DFT results

r2SCAN+rVV10 gives WTeSe (space group P63mc) a m*e along the lightest axis of 0.50 m0, a largest principal value of the conduction-band effective mass tensor of 0.50 m0, an energy separation to the next conduction band at the CBM of 0.70 eV, a minimum interband spacing to the next-higher band over near-edge electron states of 0.47 eV, an energy separation between the CBM and the opposite-spin conduction band edge of 0.00 eV and a minimum eigenvalue of the hole effective-mass tensor of 0.86 m0.
a calculation of effective masses (r2SCAN on HSE06's structure, without spin-orbit coupling) predicts that PbMgSc4S8 (lead magnesium scandium sulfide) (space group F-43m) has a m*e along the lightest axis of 0.76 m0, a largest principal value of the conduction-band effective mass tensor of 0.76 m0, a m*_DOS,e of 1.17 m0, an energy separation to the next conduction band at the CBM of 0.00 eV, a minimum interband spacing to the next-higher band over near-edge electron states of 0.00 eV and an energy separation between the CBM and the opposite-spin conduction band edge of 0.00 eV.
r2SCAN+rVV10 predicts that ScInS2 (scandium indium sulfide) (space group R-3m) has a m*e along the lightest axis of 0.87 m0, a largest principal value of the conduction-band effective mass tensor of 0.88 m0, an energy separation to the next conduction band at the CBM of 0.36 eV, a minimum interband spacing to the next-higher band over near-edge electron states of 0.27 eV, an energy separation between the CBM and the opposite-spin conduction band edge of 0.00 eV and a minimum eigenvalue of the hole effective-mass tensor of 0.14 m0.
r2SCAN+rVV10 predicts that ordered Ge0.5Si0.5As (space group R3m) has a m*e along the lightest axis of 0.25 m0, a largest principal value of the conduction-band effective mass tensor of 0.38 m0, an energy separation to the next conduction band at the CBM of 0.76 eV, a minimum interband spacing to the next-higher band over near-edge electron states of 0.59 eV, an energy separation between the CBM and the opposite-spin conduction band edge of 0.00 eV and a minimum eigenvalue of the hole effective-mass tensor of 0.11 m0.
r2SCAN+rVV10 predicts that PbSn3O8 (lead tin oxide) (space group Immm) has a m*e along the lightest axis of 0.17 m0, a largest principal value of the conduction-band effective mass tensor of 0.20 m0, an energy separation to the next conduction band at the CBM of 3.30 eV, a minimum interband spacing to the next-higher band over near-edge electron states of 3.22 eV, an energy separation between the CBM and the opposite-spin conduction band edge of 0.00 eV and a minimum eigenvalue of the hole effective-mass tensor of 1.49 m0.
r2SCAN+rVV10 predicts that ZrNb2WO4(AsO4)4 (space group P4) has a m*e along the lightest axis of 1.58 m0, a largest principal value of the conduction-band effective mass tensor of 10 m0, an energy separation to the next conduction band at the CBM of 0.63 eV, a minimum interband spacing to the next-higher band over near-edge electron states of 0.51 eV, an energy separation between the CBM and the opposite-spin conduction band edge of 0.00 eV and a minimum eigenvalue of the hole effective-mass tensor of 0.21 m0.
r2SCAN predicts that TaRuP (tantalum ruthenium phosphide) (space group F-43m) has a m*e along the lightest axis of 0.31 m0, a largest principal value of the conduction-band effective mass tensor of 0.31 m0, an energy separation to the next conduction band at the CBM of 1.61 eV, a minimum interband spacing to the next-higher band over near-edge electron states of 1.49 eV, an energy separation between the CBM and the opposite-spin conduction band edge of 0.00 eV and a minimum eigenvalue of the hole effective-mass tensor of 0.65 m0.
a calculation of effective masses (r2SCAN on HSE06's structure, without spin-orbit coupling) predicts that hafnium dioxide (space group Pbcn) has a m*e along the lightest axis of 0.76 m0, a largest principal value of the conduction-band effective mass tensor of 1.43 m0, a m*_DOS,e of 1.71 m0, an energy separation to the next conduction band at the CBM of 0.20 eV, a minimum interband spacing to the next-higher band over near-edge electron states of 0.00 eV and an energy separation between the CBM and the opposite-spin conduction band edge of 0.00 eV.
r2SCAN+rVV10 gives CdPtTe2Cl2 (space group P-3m1) a m*e along the lightest axis of 0.42 m0, a largest principal value of the conduction-band effective mass tensor of 10.24 m0, a m*_DOS,e of 4.23 m0, an energy separation to the next conduction band at the CBM of 0.91 eV, a minimum interband spacing to the next-higher band over near-edge electron states of 0.47 eV and an energy separation between the CBM and the opposite-spin conduction band edge of 0.00 eV.
r2SCAN gives Ge4CO6 (space group F-43m) a m*e along the lightest axis of 0.39 m0, a largest principal value of the conduction-band effective mass tensor of 0.39 m0, an energy separation to the next conduction band at the CBM of 1.71 eV, a minimum interband spacing to the next-higher band over near-edge electron states of 1.66 eV, an energy separation between the CBM and the opposite-spin conduction band edge of 0.00 eV and a minimum eigenvalue of the hole effective-mass tensor of 12.89 m0.
r2SCAN+rVV10 predicts that RhSiSe (space group P2_1/c) has a m*e along the lightest axis of 0.29 m0, a largest principal value of the conduction-band effective mass tensor of 1.15 m0, an energy separation to the next conduction band at the CBM of 0.43 eV, a minimum interband spacing to the next-higher band over near-edge electron states of 0.00 eV, an energy separation between the CBM and the opposite-spin conduction band edge of 0.00 eV and a minimum eigenvalue of the hole effective-mass tensor of 0.24 m0.
r2SCAN predicts that magnesium selenate (space group Imma) has a m*e along the lightest axis of 0.36 m0, a largest principal value of the conduction-band effective mass tensor of 0.58 m0, an energy separation to the next conduction band at the CBM of 0.94 eV, a minimum interband spacing to the next-higher band over near-edge electron states of 0.88 eV, an energy separation between the CBM and the opposite-spin conduction band edge of 0.00 eV and a minimum eigenvalue of the hole effective-mass tensor of 1.14 m0.
r2SCAN+rVV10 predicts that KPd2Se3 (potassium palladium selenide) (space group P-3m1) has a m*e along the lightest axis of 0.35 m0, a largest principal value of the conduction-band effective mass tensor of 11.08 m0, an energy separation to the next conduction band at the CBM of 0.73 eV, a minimum interband spacing to the next-higher band over near-edge electron states of 0.51 eV, an energy separation between the CBM and the opposite-spin conduction band edge of 0.00 eV and a minimum eigenvalue of the hole effective-mass tensor of 0.83 m0.
r2SCAN+rVV10 gives SrSnSe2 (space group R-3m) a m*e along the lightest axis of 0.20 m0, a largest principal value of the conduction-band effective mass tensor of 0.71 m0, a m*_DOS,e of 0.28 m0, an energy separation to the next conduction band at the CBM of 1.17 eV, a minimum interband spacing to the next-higher band over near-edge electron states of 1.09 eV and an energy separation between the CBM and the opposite-spin conduction band edge of 0.00 eV.
r2SCAN+rVV10 predicts that CdI2-type hafnium diselenide has a m*e along the lightest axis of 0.38 m0, a largest principal value of the conduction-band effective mass tensor of 1.75 m0, an energy separation to the next conduction band at the CBM of 2.80 eV, a minimum interband spacing to the next-higher band over near-edge electron states of 2.56 eV, an energy separation between the CBM and the opposite-spin conduction band edge of 0.00 eV and a minimum eigenvalue of the hole effective-mass tensor of 0.33 m0.
r2SCAN+rVV10 predicts that ZrSnSe3 (space group R-3) has a m*e along the lightest axis of 0.45 m0, a largest principal value of the conduction-band effective mass tensor of 0.91 m0, an energy separation to the next conduction band at the CBM of 0.53 eV, a minimum interband spacing to the next-higher band over near-edge electron states of 0.17 eV, an energy separation between the CBM and the opposite-spin conduction band edge of 0.00 eV and a minimum eigenvalue of the hole effective-mass tensor of 0.42 m0.
r2SCAN predicts that Ca2Mg6SnP6 (calcium magnesium tin phosphide) (space group R-3) has a m*e along the lightest axis of 0.38 m0, a largest principal value of the conduction-band effective mass tensor of 0.62 m0, an energy separation to the next conduction band at the CBM of 0.70 eV, a minimum interband spacing to the next-higher band over near-edge electron states of 0.43 eV, an energy separation between the CBM and the opposite-spin conduction band edge of 0.00 eV and a minimum eigenvalue of the hole effective-mass tensor of 1.18 m0.